Simulation summary

When the aqueous cleavage of the Si-O bond of Si(OH)3-OPO(OH)2 (a cluster model of phosphosilicate glass) by HF with HCl (microsolvated by 3 additional H2O, c(preassociated etchant) = 1 mol/L, associative path) is calculated with ωB97M-V/C-PCM//B3LYP-D4 (remark: this method missed its lab check), the G(reactant complex) − G(separated reactants) at 25 °C is -11.5 kJ/mol, the Gibbs energy of activation for TS1 measured from the separated reactants (Si-F formation and H transfer, 25 °C) is 38.6 kJ/mol, the ΔG(separated reactants → intermediate adduct) at 25 °C is -29.6 kJ/mol, the Gibbs energy of the Si–O cleavage transition state (TS2) at 25 °C measured from the reactants at infinite separation is -12.0 kJ/mol and the ΔGPC relative to isolated reactants (T = 25 °C) is -23.5 kJ/mol. When the NH3-assisted aqueous hydrolysis of the Si-Si bond of Si(OH)F-Si on a cage edge, in a ten-atom silicon cluster model capped with H mimicking a (100) face (1 M etchant, 3 more waters treated explicitly, associative channel) is calculated with ωB97M-V/C-PCM//B3LYP-D4 (remark: this method missed its lab check), the G(reactant complex) − G(separated reactants) at 25 °C is 9.9 kJ/mol, the Gibbs energy of activation for TS1 measured from the separated reactants (Si-O formation and H transfer, 25 °C) is 50.7 kJ/mol, the Gibbs free energy at 25 °C of adduct intermediate Int1 referenced to the infinitely separated reactants is 8.2 kJ/mol, the ΔG(TS2, Si–Si cleavage) vs. separated reactants at 25 °C is 34.3 kJ/mol, the relative free energy of the bond-cleaved second intermediate bearing a new group on its center (25 °C, sum of isolated reactants set to zero) is 1.5 kJ/mol and the Gibbs free energy change at 25 °C from the isolated reactants to the third transition state (transfer of hydrogen) is 16.3 kJ/mol. When the aqueous cleavage of the Ge-Si bond of Ge(SiH3)(OH)2-SiH3 (a cluster model of SiGe) by HF (no further explicit waters, etchant at 1 mol/L, direct path with no adduct) is calculated with PBE0-D3(BJ)/SMD//B3LYP-D4 (remark: this method missed its lab check), the G(reactant complex) − G(separated reactants) at 25 °C is -5.2 kJ/mol, the Gibbs free energy of the transition state (Ge–F formation, Ge–Si cleavage and H transfer) relative to the separated reactants at 25 °C is 171.8 kJ/mol and the ΔGPC relative to isolated reactants (T = 25 °C) is -32.5 kJ/mol. We ran r²SCAN-D4/SMD//B3LYP-D4 on the SiH2-Si + NH2O⁻ reaction in water (Si–Si cleavage, (100)-like edge of the H-capped Si10 cage) (1 M etchant, 3 more waters treated explicitly, associative channel) (remark: this method missed its lab check) and found that its G(reactant complex) − G(separated reactants) at 25 °C is 25.2 kJ/mol, its first transition-state free energy referenced to the reactants at infinite separation (silicon–oxygen bond formation, 25 °C) is 26.5 kJ/mol, its Gibbs free energy at 25 °C of adduct intermediate Int1 referenced to the infinitely separated reactants is 3.2 kJ/mol, its ΔG(TS2, Si–Si cleavage) vs. separated reactants at 25 °C is 48.4 kJ/mol, its relative free energy of the bond-cleaved second intermediate bearing a new group on its center (25 °C, sum of isolated reactants set to zero) is 16.5 kJ/mol and its G(Int3) − G(separated reactants) at 25 °C (Int3: bond cleaved, new group on the centre) is 52.3 kJ/mol. We ran ωB97M-V/SMD//B3LYP-D4 on the aqueous cleavage of the Hf-O bond of Hf(OH)3-OY(OH)2(H2O) (a cluster model of doped or mixed HfO2) by acid hydrolysis with H3O⁺ (explicit solvation by 3 extra waters, 1 molar etchant, hydrolytic mechanism) (remark: this method missed its lab check; includes the metal's uptake of water; the metal may hold too few waters; forms with a further bridge, which can be much lower, were left out) and found that its G(reactant complex) − G(separated reactants) at 25 °C is -158.8 kJ/mol. When the hydrolytic splitting of the SiF3-OB(OH)2 cluster (borosilicate glass model) at its Si-O linkage by H3O⁺ in acidic aqueous solution (1 M etchant, 3 more waters treated explicitly, associative channel) is calculated with LC-ωPBE-D3(BJ)/SMD//B3LYP-D4 (remark: this method missed its lab check; probably too high, as the hydronium must stay beside the bond), the G(reactant complex) − G(separated reactants) at 25 °C is 44.7 kJ/mol, the Gibbs free energy of the second transition state (H transfer) relative to the separated reactants at 25 °C is 57.0 kJ/mol and the Gibbs free energy change at 25 °C from the isolated reactants to the third transition state (transfer of hydrogen) is 57.5 kJ/mol. We ran PBE0-D3(BJ)/SMD//B3LYP-D4 on aqueous oxidation of an edge SiH(OH)-Si linkage in an H-terminated 10-atom Si cluster that represents the (100) surface, by H2O2 in the presence of HF (3 more explicit waters, c(etchant) = 1 mol/L, etchant preassembled, oxidation in multiple steps) (remark: this method missed its lab check) and found that its G(reactant complex) − G(separated reactants) at 25 °C is 7.7 kJ/mol, its G(TS1) − ΣG(isolated reactants) at 25 °C (Si–O bond formation and 5 H transfers) is 58.8 kJ/mol, its ΔG(separated reactants → intermediate adduct) at 25 °C is 46.9 kJ/mol, its ΔG‡ of TS2 measured from the separated reactants at 25 °C (Si–O formation with Si–Si and O–O scission and 3 H transfers) is 67.2 kJ/mol and its ΔGPC relative to isolated reactants (T = 25 °C) is -467.4 kJ/mol. When the aqueous cleavage of the Sn-O bond of Sn(CH3)2(OH)-OSn(OH)2CH3 (a cluster model of a tin-oxo resist) by water (+3 explicit H2O, pure H2O, hydrolysis) is calculated with ωB97M-V/SMD//B3LYP-D4 (remark: this method missed its lab check; includes the metal's uptake of water; the metal may hold too few waters; forms with a further bridge, which can be much lower, were left out), the G(reactant complex) − G(separated reactants) at 25 °C is -4.5 kJ/mol and the ΔGPC relative to isolated reactants (T = 25 °C) is 4.1 kJ/mol. We ran ωB97M-V/SMD//B3LYP-D4 on the aqueous cleavage of the Si-O bond of Si-OH at a bridgehead of the cage Si(OSiH2O)3SiH (a cluster model of SiO2) by water (helped by H3PO4) (1 M etchant, 3 more waters treated explicitly, associative channel) (remark: this method missed its lab check) and found that its G(reactant complex) − G(separated reactants) at 25 °C is 17.2 kJ/mol, its first transition-state free energy referenced to the reactants at infinite separation (silicon–oxygen bond formation, 25 °C) is 68.0 kJ/mol, its ΔG(separated reactants → intermediate adduct) at 25 °C is 59.9 kJ/mol, its ΔG(TS2, Si–O cleavage + 2 H transfers) vs. separated reactants at 25 °C is 79.4 kJ/mol and its ΔGPC relative to isolated reactants (T = 25 °C) is 32.4 kJ/mol. When hydrolytic cleavage of the silicon–oxygen bond of the SiO2 model compound Si(OH)3-OSi(OSiH3)3 by H3O⁺ in aqueous acid (1 M etchant, 3 more waters treated explicitly, associative channel) is calculated with LC-ωPBE-D3(BJ)/SMD//B3LYP-D4 (remark: this method missed its lab check; probably too high, as the hydronium must stay beside the bond), the G(reactant complex) − G(separated reactants) at 25 °C is 33.0 kJ/mol, the Gibbs energy of activation for TS1 measured from the separated reactants (Si-O formation and H transfer, 25 °C) is 87.4 kJ/mol, the ΔG(separated reactants → intermediate adduct) at 25 °C is 84.4 kJ/mol, the Gibbs free energy of TS2 (Si–O bond cleavage with H transfer) relative to the separated reactants at 25 °C is 87.3 kJ/mol and the ΔGPC relative to isolated reactants (T = 25 °C) is 58.9 kJ/mol. When the aqueous cleavage of the Sn-O bond of Sn(OH)3-OGa(OH)2(H2O) (a cluster model of an oxide of In, Ga, Zn or Sn, such as IGZO or ITO) by oxalic acid (3 further explicit waters, etchant at 1 mol/L, a path on which the metal first binds the new group) is calculated with ωB97M-V/C-PCM//B3LYP-D4 (remark: this method missed its lab check; includes the metal's uptake of water; the metal may hold too few waters; forms with a further bridge, which can be much lower, were left out), the G(reactant complex) − G(separated reactants) at 25 °C is -86.9 kJ/mol, the first transition-state free energy referenced to the reactants at infinite separation (tin–oxygen bond formation, 25 °C) is -64.7 kJ/mol, the ΔG(INT1) at 25 °C relative to separated reactants (scissile bond intact, incoming non-water ligand coordinated to the metal) is -102.5 kJ/mol, the Gibbs free energy of TS2 (Sn–O bond formation) relative to the separated reactants at 25 °C is -71.8 kJ/mol, the G_rel of intermediate 2 after coordination of a new non-water ligand to the metal and before bond cleavage (25 °C, reference: separated reactants) is -143.4 kJ/mol and the ΔGPC relative to isolated reactants (T = 25 °C) is -109.1 kJ/mol. We ran PBE0-D3(BJ)/SMD//B3LYP-D4 on the cleavage of the Si–N bond by aqueous HF2⁻ in the SiF3-NHCH3 cluster model of SiCN (1 M etchant, 3 more waters treated explicitly, associative channel) (remark: this method missed its lab check) and found that its G(reactant complex) − G(separated reactants) at 25 °C is 27.1 kJ/mol, its Gibbs free energy at 25 °C of adduct intermediate Int1 referenced to the infinitely separated reactants is -15.3 kJ/mol, its G(TS2, 2 H transfers) − G(separated reactants) at 25 °C is -7.4 kJ/mol, its G_rel of intermediate 2 (adduct, 25 °C, reference: reactants at infinite separation) is -50.6 kJ/mol, its Gibbs energy of the third activated complex (Si-F bond forming) minus the summed Gibbs energies of the individual reactants at 25 °C is -29.9 kJ/mol and its Gibbs free energy change for forming the third intermediate (adduct) from the isolated reactants at 25 °C is -99.5 kJ/mol. We ran DLPNO-CCSD(T)/CBS//B3LYP-D4 plus ωB97M-V/SMD solvation on the aqueous cleavage of the Si-Si bond of Si(SiH3)(OH)2-SiH3 (a cluster model of silicon) by water (no further explicit waters, etchant at 1 mol/L, direct path with no adduct) (remark: this method missed its lab check) and found that its G(reactant complex) − G(separated reactants) at 25 °C is 6.9 kJ/mol, its Gibbs energy of the transition state relative to the separated reactants (Si-O forming, Si-Si breaking and H transfer, 25 °C) is 148.3 kJ/mol and its ΔGPC relative to isolated reactants (T = 25 °C) is -95.0 kJ/mol. When aqueous-phase scission of the indium–oxygen bond in In(OH)F(H2O)-OIn(OH)2(H2O) (a molecular model for In2O3) by HCl (reactants plus 3 explicit H2O, preformed etchant complex conc. 1 M, incoming group attaches to the metal first) is calculated with r²SCAN-D4/SMD//B3LYP-D4 (remark: this method missed its lab check; includes the metal's uptake of water; the metal may hold too few waters; forms with a further bridge, which can be much lower, were left out), the G(reactant complex) − G(separated reactants) at 25 °C is -110.5 kJ/mol, the first transition-state free energy referenced to the reactants at infinite separation (indium–chlorine bond formation, 25 °C) is -85.1 kJ/mol, the intermediate free energy referenced to the free reactants (bond not yet broken, entering group other than water bonded to the metal, 25 °C) is -133.7 kJ/mol, the Gibbs energy of the In–O cleavage transition state (TS2) at 25 °C measured from the reactants at infinite separation is -98.8 kJ/mol and the ΔGPC relative to isolated reactants (T = 25 °C) is -103.8 kJ/mol. We ran ωB97M-V/SMD//B3LYP-D4 on rupture of the silicon–oxygen bond of the low-k organosilicate model compound Si(CH3)(OH)2-OSiH3 by the F⁻ anion in an aqueous medium (1 M etchant, 2 more waters treated explicitly, associative channel) (remark: this method missed its lab check) and found that its G(reactant complex) − G(separated reactants) at 25 °C is 4.5 kJ/mol, its first transition-state free energy referenced to the reactants at infinite separation (silicon–fluorine bond formation, 25 °C) is 39.5 kJ/mol, its ΔG(separated reactants → intermediate adduct) at 25 °C is 25.1 kJ/mol, its Gibbs energy of the Si–O cleavage transition state (TS2) at 25 °C measured from the reactants at infinite separation is 47.7 kJ/mol and its ΔGPC relative to isolated reactants (T = 25 °C) is 18.1 kJ/mol. We ran LC-ωPBE-D3(BJ)/SMD//B3LYP-D4 on the aqueous cleavage of the Si-O bond of Si(OH)-O at a corner of the cube Si8O12, whose other corners bear H (a cluster model of SiO2) by HF with H3O⁺ (microsolvated by 3 additional H2O, c(preassociated etchant) = 1 mol/L, associative path) (remark: this method missed its lab check) and found that its G(reactant complex) − G(separated reactants) at 25 °C is 30.3 kJ/mol, its Gibbs energy of activation for TS1 measured from the separated reactants (Si-F formation and H transfer, 25 °C) is 77.5 kJ/mol, its ΔG(separated reactants → intermediate adduct) at 25 °C is 67.6 kJ/mol and its ΔGPC relative to isolated reactants (T = 25 °C) is 14.6 kJ/mol. When the B(NH2)2–NHB(NH2)2 cluster model of boron nitride with its B–N bond cleaved by OH⁻ in aqueous solution (1 M etchant, 3 more waters treated explicitly, associative channel) is calculated with ωB97M-V/SMD//B3LYP-D4 (remark: this method missed its lab check), the G(reactant complex) − G(separated reactants) at 25 °C is 32.5 kJ/mol, the first transition-state free energy referenced to the reactants at infinite separation (boron–oxygen bond formation, 25 °C) is 97.1 kJ/mol, the Gibbs free energy at 25 °C of adduct intermediate Int1 referenced to the infinitely separated reactants is 58.1 kJ/mol, the Gibbs free energy of the second transition state (H transfer) relative to the separated reactants at 25 °C is 75.9 kJ/mol, the G_rel of intermediate 2 (adduct, 25 °C, reference: reactants at infinite separation) is 67.7 kJ/mol and the free energy of the third transition state (B-N bond breaking) with respect to the isolated reactants at 25 °C is 73.1 kJ/mol. We ran ωB97M-V/C-PCM//B3LYP-D4 on the aqueous cleavage of the Al-N bond of Al(NH2)2(NH3)-NHAl(NH2)2(NH3) (a cluster model of AlN) by OH⁻ (3 further explicit waters, etchant at 1 mol/L, hydrolysis) (remark: this method missed its lab check; a structure keeps a stray imaginary mode; includes the metal's uptake of water; the metal may hold too few waters; forms with a further bridge, which can be much lower, were left out) and found that its G(reactant complex) − G(separated reactants) at 25 °C is -102.3 kJ/mol. When the aqueous oxidation of the Si-Si bond of SiF3-Si(SiH3)(GeH3)2 (a cluster model of SiGe) by H2O2 (3 further explicit waters, etchant at 1 mol/L, multistep oxidation) is calculated with ωB97M-V/SMD//B3LYP-D4 (remark: this method missed its lab check), the G(reactant complex) − G(separated reactants) at 25 °C is 28.4 kJ/mol, the Gibbs energy of activation for TS1 measured from the separated reactants (Si-O formation and H transfer, 25 °C) is 36.7 kJ/mol, the ΔG(separated reactants → intermediate adduct) at 25 °C is 31.5 kJ/mol, the Gibbs energy of the second transition state relative to the separated reactants (2 Si-O bonds form, Si-Si breaks, O-O breaks and H transfer, 25 °C) is 65.1 kJ/mol and the ΔGPC relative to isolated reactants (T = 25 °C) is -489.6 kJ/mol. We ran LC-ωPBE-D3(BJ)/SMD//B3LYP-D4 on water attack on cluster-modeled TiO2 (Ti(OH)2F-OTi(OH)3) with Ti-O bond rupture in aqueous solution (+3 explicit H2O, pure H2O, hydrolysis) (remark: this method missed its lab check; includes the metal's uptake of water; the metal may hold too few waters; forms with a further bridge, which can be much lower, were left out) and found that its G(reactant complex) − G(separated reactants) at 25 °C is -8.3 kJ/mol, its Gibbs energy of the activated complex for titanium–oxygen bond rupture minus that of the isolated reactants at 25 °C is 26.1 kJ/mol and its ΔGPC relative to isolated reactants (T = 25 °C) is 22.1 kJ/mol. When the aqueous cleavage of the Sc-N bond of ScCl2(H2O)-NHSc(OH)2(H2O) (a cluster model of ScN) by acid hydrolysis with H3O⁺ (3 further explicit waters, etchant at 1 mol/L, hydrolysis) is calculated with ωB97M-V/SMD//B3LYP-D4 (remark: this method missed its lab check; includes the metal's uptake of water; the metal may hold too few waters; forms with a further bridge, which can be much lower, were left out), the G(reactant complex) − G(separated reactants) at 25 °C is -141.4 kJ/mol, the Gibbs energy of the transition state relative to the separated reactants (Sc-N breaks and 2 H transfers, 25 °C) is -74.1 kJ/mol and the ΔGPC relative to isolated reactants (T = 25 °C) is -179.0 kJ/mol. When the aqueous Si-Si bond oxidation reaction SiF3-SiH(SiH3)2 + H2O2 (cluster model of silicon) (with 3 extra water molecules treated explicitly, 1 mol L⁻¹ etchant, oxidation via a multistep mechanism) is calculated with ωB97M-V/C-PCM//B3LYP-D4 (remark: this method missed its lab check), the G(reactant complex) − G(separated reactants) at 25 °C is 28.4 kJ/mol, the Gibbs energy of activation for TS1 measured from the separated reactants (Si-O formation and H transfer, 25 °C) is 39.1 kJ/mol, the ΔG(separated reactants → intermediate adduct) at 25 °C is 43.6 kJ/mol, the Gibbs free energy of TS2 (Si–O formation, Si–Si and O–O cleavage, H transfer) relative to the separated reactants at 25 °C is 71.1 kJ/mol and the ΔGPC relative to isolated reactants (T = 25 °C) is -492.8 kJ/mol. When the Ti–O cleavage reaction TiF3–OSi(OH)3 + HF + H3O⁺ in water (titanium silicate cluster model) (reactants plus 3 explicit H2O, preformed etchant complex conc. 1 M, incoming group attaches to the metal first) is calculated with LC-ωPBE-D3(BJ)/SMD//B3LYP-D4 (remark: this method missed its lab check; includes the metal's uptake of water; the metal may hold too few waters; forms with a further bridge, which can be much lower, were left out), the G(reactant complex) − G(separated reactants) at 25 °C is -1.7 kJ/mol, the Gibbs energy of activation for TS1 measured from the separated reactants (Ti-F formation and H transfer, 25 °C) is 16.6 kJ/mol, the ΔG(INT1) at 25 °C relative to separated reactants (scissile bond intact, incoming non-water ligand coordinated to the metal) is -18.2 kJ/mol, the Gibbs free energy of the second transition state (H transfer) relative to the separated reactants at 25 °C is -15.4 kJ/mol, the G_rel of intermediate 2 after coordination of a new non-water ligand to the metal and before bond cleavage (25 °C, reference: separated reactants) is -24.3 kJ/mol and the free energy of the third transition state (Ti-O bond breaking) with respect to the isolated reactants at 25 °C is 8.3 kJ/mol. We ran ωB97M-V/SMD//B3LYP-D4 on the cleavage of the Si–Ge bond by aqueous OH⁻ in the Si(OH)3-Ge(SiH3)3 cluster model of SiGe (1 M etchant, 3 more waters treated explicitly, associative channel) (remark: this method missed its lab check) and found that its G(reactant complex) − G(separated reactants) at 25 °C is -19.9 kJ/mol, its Gibbs energy of activation for TS1 measured from the separated reactants (Si-O formation and H transfer, 25 °C) is 36.6 kJ/mol, its Gibbs free energy at 25 °C of adduct intermediate Int1 referenced to the infinitely separated reactants is -7.6 kJ/mol, its relative free energy of the bond-cleaved second intermediate bearing a new group on its center (25 °C, sum of isolated reactants set to zero) is -71.7 kJ/mol, its Gibbs free energy change at 25 °C from the isolated reactants to the third transition state (transfer of hydrogen) is -42.7 kJ/mol and its ΔGPC relative to isolated reactants (T = 25 °C) is -92.2 kJ/mol. When aqueous-phase scission of the aluminum–antimony bond in AlCl2(H2O)-SbH2 (a molecular model for AlSb) by HBr (direct mechanism with no adduct intermediate, 3 additional explicit waters, preformed etchant complex at 1 mol/L) is calculated with ωB97M-V/SMD//B3LYP-D4 (remark: this method missed its lab check; includes the metal's uptake of water; the metal may hold too few waters), the G(reactant complex) − G(separated reactants) at 25 °C is 13.4 kJ/mol, the ΔG(TS1) vs. separated reactants (H transfer, 25 °C) is 47.2 kJ/mol, the Gibbs energy of the reaction intermediate referenced to the infinitely separated reactants (bond still intact, nothing newly coordinated to the metal except water, 25 °C) is -65.6 kJ/mol, the ΔG of TS2 relative to the separated reactants (Al–Br formation and Al–Sb cleavage, 25 °C) is -9.0 kJ/mol and the ΔGPC relative to isolated reactants (T = 25 °C) is -68.6 kJ/mol. We ran ωB97M-V/SMD//B3LYP-D4 on Si–O bond cleavage in Si(OSiH3)(OH)F-OSiH3 (SiO2 cluster model) by HO2⁻ in aqueous solution with the anion's O–O bond left intact (1 M etchant, 3 more waters treated explicitly, associative channel) (remark: this method missed its lab check) and found that its G(reactant complex) − G(separated reactants) at 25 °C is -27.8 kJ/mol, its first transition-state free energy referenced to the reactants at infinite separation (silicon–oxygen bond formation, 25 °C) is 7.3 kJ/mol, its ΔG(separated reactants → intermediate adduct) at 25 °C is -24.3 kJ/mol, its Gibbs energy of the Si–O cleavage transition state (TS2) at 25 °C measured from the reactants at infinite separation is 39.9 kJ/mol and its ΔGPC relative to isolated reactants (T = 25 °C) is 4.2 kJ/mol. We ran LC-ωPBE-D3(BJ)/SMD//B3LYP-D4 on hydrolytic cleavage of the indium–arsenic bond of the InAs model compound In(OH)2(H2O)-AsH2 by H3O⁺ in aqueous acid (no explicit water beyond the model, etchant concentration 1 mol·L⁻¹, hydrolysis mechanism) (remark: this method missed its lab check; includes the metal's uptake of water; the metal may hold too few waters; with so few waters the separated reactants lie too high, so the etchant seems too reactive) and found that its G(reactant complex) − G(separated reactants) at 25 °C is -96.9 kJ/mol, its TS1 free energy relative to the separate reactants at 25 °C (2 H transfers) is 7.6 kJ/mol, its Gibbs energy of the reaction intermediate referenced to the infinitely separated reactants (bond still intact, nothing newly coordinated to the metal except water, 25 °C) is -63.8 kJ/mol, its Gibbs energy of the In–As cleavage transition state (TS2) at 25 °C measured from the reactants at infinite separation is -16.8 kJ/mol and its ΔGPC relative to isolated reactants (T = 25 °C) is -21.6 kJ/mol. We ran ωB97M-V/C-PCM//B3LYP-D4 on the aqueous cleavage of the Sn-O bond of Sn(OH)3-OZn(OH)(H2O)2 (a cluster model of an oxide of In, Ga, Zn or Sn, such as IGZO or ITO) by oxalic acid (extra explicit waters: 3, etchant: 1 M, path: new group binds to the metal first) (remark: this method missed its lab check; includes the metal's uptake of water; the metal may hold too few waters; forms with a further bridge, which can be much lower, were left out) and found that its G(reactant complex) − G(separated reactants) at 25 °C is -124.3 kJ/mol, its first transition-state free energy referenced to the reactants at infinite separation (tin–oxygen bond formation, 25 °C) is -135.7 kJ/mol, its ΔG(INT1) at 25 °C relative to separated reactants (scissile bond intact, incoming non-water ligand coordinated to the metal) is -160.9 kJ/mol, its Gibbs free energy of TS2 (Sn–O bond formation) relative to the separated reactants at 25 °C is -142.1 kJ/mol, its G_rel of intermediate 2 after coordination of a new non-water ligand to the metal and before bond cleavage (25 °C, reference: separated reactants) is -211.5 kJ/mol and its Gibbs energy of the third transition state relative to the separated reactants (Sn-O forms, Sn-O breaks and H transfer, 25 °C) is -125.9 kJ/mol. We ran LC-ωPBE-D3(BJ)/SMD//B3LYP-D4 on the aqueous cleavage of the Si-O bond of SiF-O at a corner of the cube Si8O12, whose other corners bear H (a cluster model of SiO2) by water (helped by H3PO4) (1 M etchant, 3 more waters treated explicitly, associative channel) (remark: this method missed its lab check) and found that its G(reactant complex) − G(separated reactants) at 25 °C is 19.2 kJ/mol, its Gibbs energy of activation for TS1 measured from the separated reactants (Si-O formation and H transfer, 25 °C) is 67.9 kJ/mol, its ΔG(separated reactants → intermediate adduct) at 25 °C is 63.2 kJ/mol, its ΔG(TS2, Si–O cleavage + 2 H transfers) vs. separated reactants at 25 °C is 67.4 kJ/mol and its ΔGPC relative to isolated reactants (T = 25 °C) is 21.5 kJ/mol. We ran ωB97M-V/SMD//B3LYP-D4 on the aqueous cleavage of the Si-O bond of Si(SiH3)3-OH (a cluster model of silicon) by acid hydrolysis with H3O⁺ (1 M etchant, 3 more waters treated explicitly, associative channel) (remark: this method missed its lab check; probably too high, as the hydronium must stay beside the bond) and found that its G(reactant complex) − G(separated reactants) at 25 °C is 30.4 kJ/mol, its ΔG(separated reactants → intermediate adduct) at 25 °C is 69.6 kJ/mol and its ΔGPC relative to isolated reactants (T = 25 °C) is 27.9 kJ/mol. When the reaction in water of the H2F3⁻ anion with the silicon nitride model compound Si(NH2)2(OH)-NH2 to break the Si–N bond (1 M etchant, 3 more waters treated explicitly, associative channel) is calculated with ωB97M-V/C-PCM//B3LYP-D4 (remark: this method missed its lab check), the G(reactant complex) − G(separated reactants) at 25 °C is 5.5 kJ/mol, the first transition-state free energy referenced to the reactants at infinite separation (silicon–fluorine bond formation, 25 °C) is 30.0 kJ/mol, the Gibbs free energy at 25 °C of adduct intermediate Int1 referenced to the infinitely separated reactants is -35.0 kJ/mol, the G_rel of intermediate 2 (adduct, 25 °C, reference: reactants at infinite separation) is -33.8 kJ/mol, the Gibbs energy of the Si–N cleavage transition state (TS2) at 25 °C measured from the reactants at infinite separation is -24.8 kJ/mol and the ΔGPC relative to isolated reactants (T = 25 °C) is -85.0 kJ/mol. We ran ωB97M-V/SMD//B3LYP-D4 on aqueous-phase scission of the scandium–nitrogen bond in ScCl2(H2O)-NHSc(OH)2(H2O) (a molecular model for ScN) by H3PO4 (extra explicit waters: 3, etchant: 1 M, path: new group binds to the metal first) (remark: this method missed its lab check; includes the metal's uptake of water; the metal may hold too few waters; forms with a further bridge, which can be much lower, were left out) and found that its G(reactant complex) − G(separated reactants) at 25 °C is -122.3 kJ/mol, its first transition-state free energy referenced to the reactants at infinite separation (scandium–oxygen bond formation, 25 °C) is -107.0 kJ/mol, its intermediate free energy referenced to the free reactants (bond not yet broken, entering group other than water bonded to the metal, 25 °C) is -162.2 kJ/mol and its ΔGPC relative to isolated reactants (T = 25 °C) is -205.2 kJ/mol.